Computed values

| Formula | Space group | System | Method | Remark | Initial-state Ga 2p core-level binding-energy shift relative to the perfect crystal, averaged over 2 atoms 2.3 Å from the defect center [eV] | Initial-state Ga 2p core-level binding-energy shift relative to the perfect crystal, averaged over 2 atoms 2.8 Å from the defect center [eV] | Initial-state Ga 2p core-level binding-energy shift relative to the perfect crystal, averaged over 2 atoms 3.4 Å from the defect center [eV] | Initial-state Ga 2p core-level binding energy shift relative to the pristine crystal for an atom 3.5 Å from the defect center [eV] |
|---|---|---|---|---|---|---|---|---|
| wurtzite gallium nitride | P6_3mc | Sc replacing Ga adjacent to H in an interstitial position, charge -1 | DFT-r2SCAN | such values missed their lab check, which had only other elements | -0.68 | -0.34 | -0.41 | -0.32 |